GaInZnO4 [R3m, No. 160], substitutional P on the O site, ordered model, O site with 3 Ga and 1 Zn neighbors, q = -1, defect density 1e20 cm⁻³, without phonon-carrier scattering; PBEsol (partly with r²SCAN force constants) + T-matrix and Boltzmann transport (remark: the same calculation in r2SCAN missed its lab check on dopants that give free carriers; the real, disordered material conducts heat much less well); average phonon-defect scattering rate at 1.5 THz due to the mass difference only: 0.026 ns⁻¹